{"compound": "α-cristobalite SiO2(101) with 4.9 single silanols per nm²", "system": "band of the O-H stretch of weakly hydrogen-bonded OH bonded to Si (the lower in wavenumber of 2 such; one mode per cell) at the reacting site before the step O-H* + Hf(NEtMe)4 → O-Hf(NEtMe)3* + HNEtMe, 1.6 nm² cell", "method": "PBEsol", "remark": "not checked against measurements", "surface-normal component of the infrared intensity per cell [km/mol]": 15}